{"compound": "ZnTe", "space_group": "F-43m", "system": "at 1 GPa", "measured": "ZnTe (zincblende, F-43m) at ambient pressure: hole mass 0.6 m_e", "method": "PBE+U", "m_h* (harmonic average over directions) [m0]": 0.211}
{"compound": "zincblende aluminum arsenide", "space_group": "F-43m", "system": "external pressure of 1 GPa", "method": "DFT-r2SCAN", "m_h* (harmonic average over directions) [m0]": 0.270}
{"compound": "Al3InP4", "space_group": "R3m", "method": "DFT (LDA)", "m_h* (harmonic average over directions) [m0]": 0.329}
{"compound": "RhCuO2", "space_group": "R-3m", "system": "fixed CuAlO2 cell", "method": "DFT-PBEsol", "remark": "doubtful", "m_h* (harmonic average over directions) [m0]": 2.096}
{"compound": "lithium iodide (LiI)", "space_group": "Fm-3m", "system": "(001) in-plane biaxial strain of +1.5%", "method": "DFT-PBEsol", "remark": "doubtful", "m_h* (harmonic average over directions) [m0]": 0.654}
{"compound": "ZnMgSe2", "space_group": "P3m1", "system": "-1.5% (0001) biaxial strain, out-of-plane dimension fixed", "method": "DFT-PBEsol", "m_h* (harmonic average over directions) [m0]": 0.342, "strain energy [meV/atom]": 5.195}
{"compound": "hexagonal zinc selenide", "system": "external pressure of 2 GPa", "measured": "ZnSe (phase not stated) at ambient pressure: hole mass 0.6 m_e (300 K, zincblende and wurtzite not distinguished)", "method": "DFT-PBE", "m_h* (harmonic average over directions) [m0]": 0.272}
{"compound": "K2BrCl", "space_group": "P4/mmm", "method": "r²SCAN+D3(BJ)", "m_h* (harmonic average over directions) [m0]": 1.459}
{"compound": "sodium indate (NaInO2)", "space_group": "R-3m", "system": "uniaxial [0001] strain of -0.75%", "method": "PBE+D3(BJ)", "remark": "doubtful", "m_h* (harmonic average over directions) [m0]": 1.491}
{"compound": "carbon (C)", "space_group": "Fd-3m", "system": "uniaxial [001] strain of +1.6%", "measured": "unstrained C (diamond, Fd-3m): hole mass 0.75 m_e (300 K, density-of-states)", "method": "PBE+D4", "m_h* (harmonic average over directions) [m0]": 0.341, "strain energy [meV/atom]": 4.688, "uniaxial normal stress (compression negative) [GPa]": 16.55}
{"compound": "BiMgK", "space_group": "P4/nmm", "method": "revTPSS", "remark": "doubtful", "m_h* (harmonic average over directions) [m0]": 0.169}
{"compound": "Al4P3As", "space_group": "R3m", "method": "DFT-r2SCAN", "m_h* (harmonic average over directions) [m0]": 0.363}
{"compound": "β-silicon carbide", "system": "+3% (110) biaxial strain, out-of-plane dimension fixed", "measured": "unstrained SiC (3C, F-43m): hole mass 0.45 m_e", "method": "GFN1-xTB (tight binding)", "m_h* (harmonic average over directions) [m0]": 0.741, "strain energy [meV/atom]": 30.45, "avg. in-plane stress (+ = tension) [GPa]": 13.54}
{"compound": "calcium selenide (CaSe)", "space_group": "P6_3/mmc", "method": "DFT (LDA)", "m_h* (harmonic average over directions) [m0]": 0.390}
{"compound": "zincblende zinc sulfide", "space_group": "F-43m", "measured": "hole mass 0.59 m_e (zincblende, 300 K), shear modulus 33 GPa (cubic, polycrystal, 293 K), Young's modulus 74 GPa (polycrystal, CVD, treated at high temperature and pressure), C11 102 GPa (cubic), C12 64.6 GPa (cubic)", "method": "DFT-PBE", "m_h* (harmonic average over directions) [m0]": 0.365, "shear modulus (VRH average) [GPa]": 33.12, "E_VRH [GPa]": 86.00, "elastic tensor component C11 [GPa]": 98.07, "elastic tensor component C12 [GPa]": 57.53}
{"compound": "zincblende indium phosphide", "system": "uniaxial [001] strain of -2.25%", "measured": "unstrained InP (F-43m): hole mass 0.4 m_e (298 K)", "method": "PBE+D3", "m_h* (harmonic average over directions) [m0]": 0.116, "strain energy [meV/atom]": 2.112, "uniaxial normal stress (compression negative) [GPa]": -1.124}
{"compound": "Al2PAs", "space_group": "P3m1", "system": "(11-20) in-plane biaxial strain of -1.2%", "method": "DFT-r2SCAN", "m_h* (harmonic average over directions) [m0]": 0.370, "strain energy [meV/atom]": 3.365, "avg. in-plane stress (+ = tension) [GPa]": -2.066}
{"compound": "wurtzite boron phosphide", "system": "(11-20) in-plane biaxial strain of +2.4%", "method": "GFN1-xTB (tight binding)", "m_h* (harmonic average over directions) [m0]": 0.289, "strain energy [meV/atom]": 16.95, "avg. in-plane stress (+ = tension) [GPa]": 9.057}
{"compound": "copper(I) bromide (CuBr)", "space_group": "P6_3mc", "system": "fixed CuCl cell", "measured": "unstrained CuBr (F-43m): hole mass 1.4 m_e (from emission band temperature shift, exciton-electron collision emission)", "method": "DFT-PBEsol", "m_h* (harmonic average over directions) [m0]": 0.463}
{"compound": "ZnBeSe2", "space_group": "R3m", "method": "DFT-PBEsol", "m_h* (harmonic average over directions) [m0]": 0.324}
{"compound": "Ge2STe", "space_group": "R3m", "system": "(0001) in-plane biaxial strain of +0.5%", "method": "DFT (LDA)", "remark": "doubtful", "m_h* (harmonic average over directions) [m0]": 0.222}
{"compound": "cubic cadmium telluride", "measured": "hole mass 0.66 m_e (zincblende, 77 K)", "method": "GLLB-SC", "m_h* (harmonic average over directions) [m0]": 0.198}
{"compound": "AlHfCN", "space_group": "P3m1", "method": "DFT-r2SCAN", "m_h* (harmonic average over directions) [m0]": 0.274}
{"compound": "titanium orthosilicate (TiSiO4)", "space_group": "I-4m2", "method": "WC", "remark": "doubtful", "m_h* (harmonic average over directions) [m0]": 4.073}